DFT results

Calculations on the etch step (*O)2Si(CH3)2 + H2O(g) → (*O)2Si(CH3)(OH) + CH4(g) (H2O replacing CH3) on amorphous SiO₂ functionalized with Si-CH₃ at 4.1 groups per nm² (fourfold-coordinated Si, initially 1.64/1.65 Å from its O neighbors and 1.84/1.85 Å from its C neighbors, 1.85 Å bond dissociates, 1.45 nm² simulation cell) with RPBE//r²SCAN+rVV10 (remark: not checked against measurements; one patch of a glass that a learned potential made; one site of one small amorphous model) yield a pre-reaction adsorption energy (negative = favorable) of -0.01 eV.
With r²SCAN+rVV10, we obtain for a loss peak (mostly the antisymmetric deformation of CH3 bonded to Si) in the infrared difference spectrum (after less before, reacting groups only, field normal to the surface, 20 cm-1 line width) of the step O-SiMe3* + AlMe3 → O-AlMe2* + SiMe4 (earlier: SiMe3(NMe2) binds at O-H and loses NMe2 as HNMe2) on surface-hydroxylated α-Al₂O₃(0001) with bridge-bonded OH at an areal density of 15.3 nm⁻² (lateral cell size 1.4 nm²) (remark: not checked against measurements; the product may have lower forms) an equivalent single-line IR intensity of the bleach (peak-height basis, per cell) of 9.1 km/mol.
With PBEsol at r²SCAN's lattice, we obtain for the Pt_Si-Liᵢ complex in diamond cubic silicon [Fd3̄m] (charge +1, C3v symmetry, atom: the defect's Li, with 9 Si and 1 Pt as neighbours) (remark: the ground state's spin is unsure) an ωE (stiffest axis, all other atoms clamped, 64-site cell, 1 k-point) of 422 cm⁻¹.
With rev-vdW-DF2, we obtain for Ru(CO)5 adsorbed on Ru(0001) precovered with 7.5 NH per nm² (1.59 nm² cell) (remark: this method missed its lab check on clean surfaces; a ligand is bound by another atom than usual; an adsorbed state may be short-lived; it may split as it lands; the layer has a lower arrangement that the search missed) an adsorption energy (negative values indicate binding) of -4.39 eV and a weakening of adsorption relative to the clean surface (positive if weaker) of 0.16 eV.
With HSE06 hybrid DFT, we obtain for a Zn atom (bonded to 4 O at 1.95 to 2.06 Å; 2.6 Å from the defect's centre; 1.8 Å into the amorphous InGaZn4O7 from the interface) at an O vacancy (charge +2; 0.6 Å into the amorphous InGaZn4O7 from the interface) in a stack of bilayer of a-HfO₂ on top of a-InGaZn₄O₇ (remark: one small model of the interface; includes a wider rearrangement of the stack) a ground-state intrinsic atomic orbital charge q_IAO of Zn of 1.49 e.
With rev-vdW-DF2, we obtain for the sublimation Al2(NHtBu)2Cl4(s) → Al2(NHtBu)2Cl4(g) (molecular solid, P21/c, 2 f.u. per primitive cell, assumed isostructural with the gallium analogue) (remark: this method missed its lab check on differences between like compounds) a zero-point energy change on sublimation of -1.6 kJ mol⁻¹.
With PBEsol on HSE06 geometries, we obtain for Br_O in bixbyite indium oxide (charge +2, spin 1/2, about C1 symmetry, nucleus: In with 5 O at 2.06 to 2.22 Å and 1 Br at 2.97 Å, 5.12 Å from the atom with the most spin) (remark: the isotropic part lacks core polarization) a ¹¹⁵In isotropic hyperfine constant of -36.1 MHz and an anisotropic ¹¹⁵In hyperfine interaction constant b (A∥ = a + 2b) of 2.27 MHz.
Calculations on an adsorbed Cl atom on the Al-terminated Al₃Ti(110) surface precovered with 8.6 C atoms/nm² (simulation cell of 1.4 nm² in the surface plane) with RPBE//rev-vdW-DF2 (remark: the same calculation in rev-vdW-DF2 missed its lab check on clean surfaces; the surface itself rearranges; the layer rearranges into a lower form than its reference; may include a further rebuilding of the surface) yield an adsorption energy (negative values indicate binding) of -4.17 eV and a weakening of adsorption relative to the clean surface (positive if weaker) of -0.84 eV.
Calculations on an O atom (neighbours Zn at 1.84 Å (which has 4 O), Zn at 1.98 Å (4 O), Zn at 1.99 Å (4 O), Zn at 2.09 Å (4 O)) in a-Ga-Zn-O (cation ratio Ga:Zn = 1:5) (pristine, quenched model 5, 1 eV broadening, energies calibrated against the measured ZnO peak) with r²SCAN with half a core hole (remark: such values missed their lab check; a learned potential made the glass) yield an O K-edge XANES onset energy at σ = 0.25 Mb of 531.96 eV, a center of gravity of the O K-edge absorption from 528 to 548 eV of 538.85 eV, an energy of the 1st of 3 peaks in the oxygen K-edge X-ray absorption spectrum of 536.5 eV, a hν at the 2nd of 3 O K-edge absorption maxima of 539.1 eV and an energy of the 3rd of 3 absorption maxima at the oxygen K edge of 545.0 eV.
With rev-vdW-DF2, we obtain for the band of the N-H stretch of hydrogen-bonded NH2 bonded to Hf and Si (the lower in wavenumber of 2 such; one mode per cell) at the reacting site before the step N-HfCl2(NH2)* + NH3 → N-HfCl(NH2)2* + HCl (earlier: HfCl4 binds at N-H and loses Cl as HCl, then NH3 replaces the grafted group's Cl with NH2, releasing HCl) on (0001) surface of β-Si₃N₄ bearing 6.0 NH₂ and 6.0 NH per square nanometer (lateral cell size 1.5 nm²) a mean length of the bonds involved in the stretch of 1.045 Å.
Calculations on a 6-atom Ni cluster on monolayer MoTe2 with r²SCAN+rVV10 (remark: this method missed its lab check; reactions weren't searched for, so a lower one may exist) yield an energy of the surface-bond-breaking configuration relative to the lowest-energy intact configuration of -4.83 eV.
With DD-RSH-CAM, we obtain for Pt_Hf in ordered Hf₀.₅Zr₀.₅O₂ [Cmmm] a highest stable charge state of 2 e and a lowest thermodynamically stable charge state of -4 e.
With RPBE//rev-vdW-DF2, we obtain for COOH adsorbed on Hf/N-terminated HfN(100) (remark: the same calculation in rev-vdW-DF2 missed its lab check) an E_form (ref. H₂O(g), CH₄(g), H₂(g)) of 1.18 eV.
Calculations on a regular Sn-Al bond with added 2 H near the interface of amorphous Al2O3 on SnO(001) (distance from interface 1 into the SnO: 0.7 Å) with HISS (remark: one site in one model; the passivant doesn't stay bonded at the defect; the defect moves or rebonds away from this site; not checked against measurements) yield a final-minus-initial energy of the passivation reaction, exchanging atoms with molecular H₂, at EF = Ev + Eg/2 of SnO of -0.70 eV.
Calculations on the reaction Hf-O + NH3 → Hf-NH2 + H-O of one molecule with one Hf-O bond in amorphous Hf2Si2O5N2 (at one 2.24 Å bond picked for a low transition state, with the attacked Hf bonded to 6 O, and the leaving O to 1 Si and 2 Hf at angles of 98° and 142° to the bond) with r²SCAN+rVV10 (remark: this method missed its lab check on reaction energies; a learned potential made the glass; other bonds change too; the search is unsure in glasses with a metal; includes a lasting rearrangement of the glass) yield a ΔG of reaction at 25 °C, 1 bar per gas of 0.06 eV, a ΔG of reaction at 400 °C, 1 bar per gas of 0.72 eV and a ΔG of reaction at 900 °C, 1 bar per gas of 1.56 eV.
With r²SCAN on r²SCAN+rVV10 geometries, we obtain for the reaction Zn-O + HF → Zn-F + H-O of one molecule with one Zn-O bond in Zn₂SiO₄ in non-crystalline form (at one 2.03 Å Zn–O bond chosen for a low-energy product, with the attacked Zn bonded to 4 O and the leaving O bonded to 1 Si and 2 Zn at 91° and 139° to the bond) (remark: the same calculation in r2SCAN+rVV10 missed its lab check on reaction energies; a learned potential made the glass; other bonds change too; the search is unsure in glasses with a metal; the molecule splits at another bond first; the attacked bond doesn't fully break) an energy of reaction from the separated gas molecule and glass, negative when energetically favored of -1.58 eV.
Calculations on the As_N-F_N complex in α-gallium nitride (spin state with total moment 1 μB for defect charge +1 and 0 μB for defect charge 0) with r2SCAN meta-GGA (remark: one charge is never the lowest (negative U)) yield a configuration coordinate displacement ΔQ for the +1/0 transition of 3.08 amu^½ Å and a maximum displacement of any atom between the q = +1 and q = 0 geometries of 0.29 Å.
With r²SCAN + Kubo-Greenwood on PBEsol geometries, we obtain for antisite mixing between the sublattices of ZrAl [Cmcm] (S_LRO = 0.00, versus 1 for the ordered crystal and 0 for random site occupancy, static ions, orientational average) (remark: not checked against measurements; the lattice partly rebuilt itself on relaxing; a cell changed shape, which a film might not allow) a residual resistivity ρ0 of 188 μΩ-cm.
Calculations on the gas-phase complex formed between Al(CH₃)₃ and (CH₃)₂NNH₂ before protolysis releases CH₄ and leaves Al(CH₃N(CH₃)NH)(CH₃)₂ (singlet state) with ωB97X-D3(BJ) yield an entropy relative to the separated reactants at 298 K and 1 bar of -180.0 J/(mol K) and a Hirshfeld fragment charge (first reactant) of -0.33 e.
With r²SCAN-D4/SMD//B3LYP-D4, we obtain for Si(OH)₂F–OSi(OH)₃ + H₃O⁺(aq) (Si–O acid hydrolysis, SiO₂ cluster model) (1 further explicit water, etchant at 1 mol/L, associative path) (remark: this method missed its lab check; with so few waters the separated reactants lie too high, so the etchant seems too reactive) a G(INT3, adduct) − G(separated reactants) at 25 °C of 89.0 kJ mol⁻¹ and a relative free energy of the product complex (PC) at 25 °C, with the sum of the isolated reactants set to zero of 49.2 kJ mol⁻¹.
Calculations on Br_N in YAl₃N₄ [Cm] (ordered alloy, Wyckoff position 2a, coordinated by 4 Al at an average distance of 2.02 Å) with r2SCAN meta-GGA (remark: this charge state isn't settled) yield a minimum Br–Al interatomic distance in charge state 0 of 2.63 Å and an off-centre displacement of the Br atom at charge 0 of 0.08 Å.
With HSE06 on r²SCAN geometries, we obtain for a Ga atom (bonded to 6 O; 3.67 Å from the defect) at an O vacancy holding one H (charge +1; as H on metal; the missing O was bonded to 1 In and 2 Ga; nearest metals Ga at 1.7 Å, Ga at 1.8 Å, In at 2.6 Å, Ga at 3.3 Å and In at 3.7 Å) in a-In-Ga-O (cation ratio In:Ga = 1:5) (remark: such values missed their lab check; a learned potential made the glass) a C_Q(⁷¹Ga) of -31.7 MHz.
With DFT (PBEsol), we obtain for random substitution of scandium by titanium in Al₃Sc (scandium trialuminide) [Pm3̄m] (defect-to-lattice-site ratio 2.9:100, corresponding to 12% of the scandium positions) a typical Ti–Ti nearest-neighbor distance of 5.10 Å, a typical separation of Ti from its nearest Sc neighbour of 4.05 Å, a typical separation of Ti from its nearest Al neighbour of 2.82 Å, a typical Sc–Sc nearest-neighbor distance of 4.04 Å, a typical separation of Sc from its nearest Al neighbour of 2.86 Å and a typical Al–Al nearest-neighbor distance of 2.86 Å.
With RPBE on r²SCAN geometries, we obtain for one impact of a neutral 25 eV Ne atom on bare W(110) surface (snapshot at peak force on a projectile launched straight down at a 0 K slab, toward a spot 0.1 Å from the highest W atom, on a line 0.10 Å from a top W and 1.48 Å from another W 2.1 Å below the top) (remark: not checked against measurements; one trajectory, not a mean) a P.E. w.r.t. the resting slab and a non-interacting projectile of 23.43 eV.
Calculations on the Ba_Hf-Nb_Hf complex in baddeleyite-type hafnium oxide (charge -2, spin 1/2, about C1 symmetry, nucleus: Ba with 7 O at 2.37 to 2.59 Å, part of the defect, 3.34 Å from the atom with the most spin) with HSE06 hybrid DFT yield a Voronoi atomic spin population ρ of 0.000 electrons.
With HISS, we obtain for the C interstitial near the SiO₂/4H-SiC(112̄0) interface (0.7 Å deep in the 4H-SiC at interface 2, +2 charge state bonded to 1 C + 3 Si, -2 charge state bonded to 1 C + 3 Si) (remark: one site in one model; a metastable level in HSE06; includes a wider rearrangement of the stack; the defect moves or rebonds away from this site; not converged with the cell's size; the same calculation in HSE06 missed its lab check) a thermodynamic transition level ε(0/-1) relative to the 4H-SiC valence band maximum of 3.25 eV and a thermodynamic transition level ε(-1/-2) relative to the 4H-SiC valence band maximum of 2.52 eV.
Calculations on the reactant complex of the gas-phase protolysis Ga(C2H5)2(CH3O) + CH3OH → Ga(C2H5)(CH3O)2 + C2H6 (singlet) with r²SCAN-D4//ωB97X-D3(BJ) (remark: not checked against measurements) yield a 298 K enthalpy referenced to the isolated reactants of -61.1 kJ mol⁻¹.
With r²SCAN+rVV10, we obtain for the etch step SF4(g) → F (on 1 Mg) + SF3 (on 2 Mg and 1 O), with the surface's Mg-O parted (SF4 breaking its S-F bond) on bare MgO(100) (1.41 nm² cell) (remark: not checked against measurements; a barrierless path may exist; the path starts from an adduct; the saddle covers only a later part of the step) an activation barrier relative to the adsorbed reactants of 0.60 eV and a barrier height relative to the separated reactants of -0.88 eV.
With RPBE, we obtain for silicon substituting for cobalt at the coincidence interface of B20-structure CoSi(001) with titanium (0001) (one antisite per 1.15 nm² of interface, 6:15 surface-cell match, rotation angle 0°, Ti under 3.4% and -0.5% in-plane strain) (remark: the same calculation in r2SCAN missed its lab check; an idealized interface, with no sites tried inside the Ti; the partner has distorted; a lower, rearranged form isn't counted; the interface was relaxed in a higher electronic state; the conductor would break within itself first) a Rice–Wang change in ideal work of separation per antisite atom, antisite on the Ti fracture surface (negative if embrittling) of -1.04 eV.
Calculations on an O atom (of a hydroxyl; neighbours Zn at 2.10 Å (which has 5 O), In at 2.16 Å (6 O), In at 2.23 Å (5 O); H at 0.977 Å; 0.98 Å from the defect) at interstitial H (charge +1; as a hydroxyl; nearest metals Zn at 2.4 Å, Zn at 2.5 Å, Zn at 2.5 Å, In at 2.6 Å and In at 2.7 Å) in amorphous mixed oxide of indium, gallium and zinc in the atomic proportions 5:1:3 with r²SCAN ΔSCF (remark: a learned potential made the glass; the structure isn't a minimum in HSE06; includes a lasting rearrangement of the glass; without the cell's charged background, about 0.2 eV higher per unit of positive charge) yield an O 1s core-level shift (CLS) from the mean O binding energy in the pristine film of 1.64 eV.
With r²SCAN-D4//ωB97X-D3(BJ), we obtain for the gas-phase ligand exchange W((CH3)3CN)2(N(CH3)2)2 + Si2H6 → WH((CH3)3CN)2(N(CH3)2) + CH3N(CH3)SiH2SiH3 (remark: not checked against measurements) an enthalpy change of the reaction at 298 K of 30.1 kJ mol⁻¹.
Calculations on a Si atom (bonded to 4 O at 1.62 to 1.66 Å; 2.7 Å from the defect's centre; 4.4 Å into the amorphous SiO2 from the interface) at an O vacancy (charge +2; 6.2 Å into the amorphous SiO2 from the interface) in a stack of m-phase HfO₂(001) on an amorphous SiO₂ layer with HSE06 hybrid DFT (remark: one small model of the interface; includes a wider rearrangement of the stack; atoms move off their sites) yield a ground-state intrinsic atomic orbital charge q_IAO of Si of 1.84 e.